Relaxed structures from a DFT study of the aqueous equilibrium [Ti(H2O)6]³⁺ + C3H2O4²⁻ ⇌ [Ti(C3H2O4)(H2O)4]⁺ + 2 H2O; ligand, in any protonation state: malonate

They can include metastable forms and fragments. Learned potentials proposed many of the starting structures.

A dissolved species (3 C, 10 H, 8 O and 1 Ti atoms, charge +1, doublet), relaxed in B3LYP-D4 in a continuum of water:
22
pbc="F F F"
Ti -0.221 0.468 -0.388
O -1.143 -0.389 1.075
C -0.921 -1.413 1.856
O -1.789 -1.869 2.596
C 0.484 -1.99 1.851
C 1.202 -2.07 0.507
O 1.987 -2.999 0.288
O 0.982 -1.123 -0.345
H 1.092 -1.312 2.479
H 0.483 -2.973 2.334
O 1.044 1.607 0.818
O -1.401 -0.331 -1.91
O 0.926 1.291 -1.993
O -1.531 2.121 -0.405
H -1.045 -0.879 -2.629
H -2.203 2.275 -1.089
H 1.834 1.6 -1.841
H 2.012 1.527 0.788
H -1.33 2.98 0.003
H -2.209 0.096 -2.242
H 0.913 0.875 -2.871
H 0.835 2.507 1.118

A dissolved species (3 C, 12 H, 9 O and 1 Ti atoms, charge +1, doublet), relaxed in B3LYP-D4 in a continuum of water:
25
pbc="F F F"
Ti -1.381 -0.221 0.09
O 0.532 -0.942 0.069
C 1.649 -0.542 0.548
O 1.77 0.054 1.638
C 2.867 -0.774 -0.327
C 2.938 0.244 -1.442
O 2.087 1.085 -1.693
O 4.058 0.138 -2.147
H 3.797 -0.713 0.257
H 2.823 -1.771 -0.793
O -0.77 0.649 1.987
O -0.549 1.386 -0.979
O -2.078 -1.76 1.494
O -3.096 1.019 0.465
O -2.129 -1.167 -1.293
H -2.981 -1.61 -1.417
H 0.223 0.532 2.059
H 0.411 1.352 -1.211
H -3.501 1.487 -0.284
H -2.376 -1.451 2.366
H -0.794 2.313 -0.833
H -0.966 1.587 2.141
H 4.069 0.805 -2.861
H -3.831 0.663 0.991
H -2.77 -2.361 1.174

A dissolved species (3 C, 12 H, 9 O and 1 Ti atoms, charge +1, doublet), relaxed in B3LYP-D4 in a continuum of water:
25
pbc="F F F"
Ti -0.403 -0.193 0.296
O 0.37 -0.614 -1.539
C 1.277 -0.097 -2.3
O 1.586 -0.586 -3.393
C 1.99 1.143 -1.788
C 1.1 2.131 -1.057
O 0.211 1.641 -0.252
O 1.248 3.347 -1.215
H 2.527 1.641 -2.603
H 2.738 0.793 -1.053
O -1.18 -1.219 2.1
O 1.446 -0.393 1.296
O -1.276 1.327 1.721
O -0.423 -2.403 0.013
O -2.316 -0.173 -0.534
H -1.896 -1.867 1.992
H -2.662 -0.901 -1.075
H -0.035 -2.974 0.696
H 1.812 -1.274 1.478
H -1.088 2.197 1.329
H 1.64 0.157 2.073
H -2.233 1.305 1.887
H -1.417 -0.675 2.868
H 0.054 -2.591 -0.813
H -3.073 0.279 -0.128

A dissolved species (3 C, 10 H, 8 O and 1 Ti atoms, charge +1, doublet), relaxed in B3LYP-D4 in a continuum of water:
22
pbc="F F F"
Ti 0.419 -0.307 -1.02
O 0.909 -1.299 0.665
C 0.542 -1.348 1.895
O 1 -2.15 2.716
C -0.558 -0.386 2.355
C -0.623 0.936 1.656
O -0.368 1.113 0.463
O -1.016 1.929 2.422
H -1.52 -0.889 2.135
H -0.512 -0.242 3.441
O 1.018 -1.465 -2.313
O -1.565 -1.094 -0.933
O -0.278 1.196 -2.368
O 2.237 0.789 -0.784
H 2.583 1.328 -1.513
H -2.18 -0.954 -1.672
H -1.207 1.478 -2.344
H 0.644 -1.726 -3.167
H 0.246 2.001 -2.518
H 3.001 0.345 -0.38
H -1.081 2.756 1.903
H -1.693 -2.012 -0.641

A dissolved species with 12 outer waters (3 C, 34 H, 20 O and 1 Ti atoms, charge +1, doublet), relaxed in B3LYP-D4 in a continuum of water:
58
pbc="F F F"
Ti -0.325 -0.287 0.657
O -1.281 -1.296 2.068
C -1.125 -2.405 2.733
O -1.979 -2.828 3.51
C 0.182 -3.171 2.562
C 0.952 -2.953 1.274
O 1.441 -3.911 0.656
O 1.094 -1.731 0.88
H 0.839 -2.824 3.382
H -0.006 -4.239 2.724
O 0.524 1.077 1.957
O -1.152 -1.434 -0.891
O 0.758 0.63 -0.827
O -1.908 1.055 0.33
H -0.546 -2.043 -1.382
H -2.21 1.089 -0.614
H 1.449 1.334 -0.702
H 1.511 1.21 1.996
H -1.8 1.962 0.7
H -1.689 -0.904 -1.537
H 0.998 0.131 -1.659
H 0.064 1.951 2.034
O -2.425 0.492 -2.246
H -1.767 0.719 -2.948
H -3.307 0.434 -2.682
O -2.799 2.433 4
H -3.102 1.571 3.616
H -2.298 2.195 4.795
O 3.958 0.268 -2.019
H 4.808 0.427 -2.457
H 3.67 1.136 -1.655
O -3.626 0.157 2.689
H -3.74 0.571 1.818
H -2.834 -0.409 2.557
O -0.464 0.899 -4.123
H 0.288 0.359 -3.791
H -0.121 1.805 -4.162
O 0.745 -3.092 -1.96
H 0.516 -3.858 -2.508
H 1.131 -3.457 -1.131
O 2.786 2.357 -0.614
H 2.682 3.311 -0.746
H 3.045 2.224 0.329
O 3.185 1.313 1.854
H 3.756 1.489 2.617
H 3.495 0.455 1.448
O 1.559 -0.673 -2.995
H 1.405 -1.601 -2.703
H 2.502 -0.459 -2.81
O -4.937 0.284 -3.359
H -4.957 -0.248 -4.17
H -5.322 1.137 -3.619
O 3.743 -0.948 0.51
H 3.883 -0.613 -0.403
H 2.821 -1.285 0.52
O -1.212 3.125 1.93
H -1.783 2.992 2.734
H -1.076 4.08 1.834

A dissolved species with 12 outer waters (3 C, 34 H, 20 O and 1 Ti atoms, charge +1, doublet), relaxed in B3LYP-D4 in a continuum of water:
58
pbc="F F F"
Ti -0.178 -0.296 0.961
O -0.584 -1.397 2.542
C -0.151 -2.507 3.043
O -0.798 -3.143 3.887
C 1.214 -3.009 2.603
C 1.591 -2.785 1.145
O 2.3 -3.618 0.554
O 1.187 -1.705 0.584
H 1.954 -2.442 3.198
H 1.324 -4.067 2.865
O 1.245 0.918 1.883
O -1.654 -1.232 -0.2
O 0.387 0.622 -0.855
O -1.572 1.203 1.368
H -1.323 -1.735 -0.989
H -2.263 1.363 0.673
H 1.282 0.316 -1.196
H 2.148 0.963 1.454
H -1.214 2.066 1.7
H -2.378 -1.77 0.247
H -0.219 0.528 -1.64
H 0.953 1.832 2.121
O 3.606 0.805 0.675
H 4.081 1.638 0.539
H 3.402 0.467 -0.228
O -0.877 0.38 -3.204
H -1.799 0.659 -3.312
H -0.32 1.077 -3.64
O -3.554 -2.634 0.949
H -4.436 -2.345 0.667
H -3.563 -2.58 1.94
O 0.834 2.291 -4.062
H 1.011 2.736 -3.201
H 0.509 2.99 -4.65
O 2.739 -0.173 -1.758
H 2.999 0.241 -2.595
H 2.63 -1.149 -1.944
O 0.343 5.073 0.377
H 0.647 4.464 -0.339
H -0.469 5.48 0.038
O -3.254 1.073 -0.721
H -2.965 1.616 -1.471
H -2.785 0.22 -0.831
O -0.541 -2.252 -2.454
H -0.626 -1.38 -2.906
H -1.04 -2.879 -2.999
O 2.222 -2.786 -2.142
H 2.297 -3.125 -1.219
H 1.255 -2.677 -2.283
O 1.261 3.219 -1.443
H 2.218 3.182 -1.289
H 0.92 2.367 -1.088
O -3.481 -2.575 3.677
H -3.662 -1.688 4.022
H -2.517 -2.722 3.844
O -0.107 3.242 2.301
H -0.263 3.663 3.16
H 0.036 3.977 1.645

A dissolved species with 12 outer waters (3 C, 36 H, 21 O and 1 Ti atoms, charge +1, doublet), relaxed in B3LYP-D4 in a continuum of water:
61
pbc="F F F"
Ti 0.281 -0.686 1.015
O 2.312 -0.832 1.227
C 3.208 -0.055 1.716
O 3.095 0.532 2.807
C 4.45 0.128 0.851
C 4.056 0.436 -0.579
O 3.233 1.313 -0.852
O 4.667 -0.287 -1.482
H 5.054 0.964 1.231
H 5.055 -0.789 0.889
O 0.387 0.3 2.954
O 0.655 1.161 0.158
O -0.035 -2.517 2.135
O -1.726 -0.179 1.094
O 0.136 -1.662 -0.615
H 0.84 -2.255 -0.916
H 1.347 0.46 3.146
H 1.556 1.413 -0.133
H -2.166 0.271 0.326
H -0.317 -2.326 3.063
H 0.044 1.951 0.145
H -0.069 1.193 2.961
H 4.368 -0.08 -2.442
H -2.388 -0.702 1.617
H -0.768 -3.075 1.772
O 3.904 0.046 -3.932
H 3.046 0.542 -3.853
H 4.49 0.62 -4.449
O -3.247 -1.745 2.653
H -4.211 -1.67 2.725
H -3.066 -2.606 2.206
O 1.691 1.44 -3.257
H 0.863 0.926 -3.104
H 2.134 1.472 -2.386
O -0.42 5.307 -1.205
H -1.125 5.953 -1.373
H -0.087 5.076 -2.087
O -1.858 -2.094 -4.003
H -2.701 -1.918 -4.448
H -2.106 -2.423 -3.109
O -0.824 2.671 2.904
H -1.682 2.656 3.355
H -1.029 2.874 1.96
O -1.158 3.074 0.198
H -0.945 3.885 -0.325
H -1.812 2.555 -0.322
O -2.28 -2.692 -1.267
H -1.395 -2.299 -1.037
H -2.912 -1.975 -1.098
O -2.241 -3.844 1.22
H -2.374 -4.802 1.262
H -2.339 -3.582 0.271
O -2.571 1.11 -1.103
H -3.455 1.034 -1.49
H -1.933 0.739 -1.77
O -0.624 0.025 -2.664
H -0.284 -0.553 -1.938
H -1.033 -0.612 -3.292
O -1.099 -1.561 4.486
H -0.637 -0.757 4.171
H -1.957 -1.55 4.011

A dissolved species with 12 outer waters (3 C, 36 H, 21 O and 1 Ti atoms, charge +1, doublet), relaxed in B3LYP-D4 in a continuum of water:
61
pbc="F F F"
Ti -0.431 0.572 1.169
O 1.476 0.983 1.819
C 2.07 2.093 2.073
O 1.57 3.01 2.751
C 3.464 2.239 1.479
C 3.498 1.906 0.003
O 2.566 2.172 -0.76
O 4.614 1.352 -0.391
H 3.82 3.274 1.597
H 4.159 1.58 2.019
O -0.905 1.921 2.773
O -0.099 2.217 -0.118
O -0.93 -0.891 2.686
O -2.489 0.728 0.59
O 0.004 -0.774 -0.049
H -0.272 -1.711 -0.18
H -0.155 2.546 2.931
H 0.825 2.316 -0.446
H -2.579 1.02 -0.35
H -1.746 -0.609 3.178
H -0.724 2.29 -0.875
H -1.776 2.381 2.801
H 4.618 1.099 -1.383
H -3.062 -0.075 0.734
H -1.168 -1.78 2.319
O 4.72 0.605 -2.876
H 4.951 -0.336 -2.932
H 3.794 0.674 -3.21
O -0.553 -3.412 -0.721
H -0.877 -3.228 -1.636
H 0.39 -3.694 -0.823
O -1.875 -3.203 1.59
H -1.947 -4.037 2.078
H -1.404 -3.406 0.741
O -0.336 -0.147 -2.698
H 0.498 0.276 -3.007
H -0.175 -0.334 -1.738
O -2.096 1.734 -1.905
H -1.542 1.065 -2.387
H -2.614 2.213 -2.568
O 2.117 -3.926 -1.088
H 2.402 -2.987 -0.95
H 2.566 -4.434 -0.396
O 2.637 -1.283 -0.662
H 1.72 -0.989 -0.441
H 2.9 -0.748 -1.425
O -3.371 -0.213 3.744
H -3.776 -0.657 2.968
H -3.501 0.737 3.559
O -3.528 2.435 2.551
H -3.4 1.989 1.687
H -4.063 3.224 2.381
O 2.057 1.152 -3.283
H 1.932 1.868 -3.926
H 2.202 1.6 -2.416
O -3.908 -1.431 1.269
H -3.271 -2.186 1.331
H -4.688 -1.761 0.798
O -1.225 -2.672 -3.285
H -2.168 -2.607 -3.5
H -0.914 -1.738 -3.193
